Computed values

With r2SCAN+rVV10, we obtain for the (010) face of HgCd₂S₃ (space group Cc) (HgCdS₂-terminated, with Cd₂S₂ beneath, from the bulk band edges) an ionization energy of 6.2 eV. Calculations on K vacancy in KNb3O8 (space group Cmcm) with r2SCAN with HSE06 band edges (remark: further charges may be stable) yield an emission bandwidth at 300 K for electron capture by a center of charge 0 of 0.69 eV.